compound	case	method	remark	CQ(⁷³Ge) [MHz]
hexagonal GeO₂	N-Al pair (N_O–Al_Ge), charge +1, spin 1/2, about C1 symmetry, nucleus: Ge with 4 O at 1.71 to 1.77 Å, 4.21 Å from the atom with the most spin	DD-PBE0 on HSE06 geometries	the sign means little, as η is near 1	-23.6